Simulation summary

| compound | symmetry | functional | computed band gap E_g [eV] |
|---|---|---|---|
| AlWB | No. 63 | WC | 0.00 |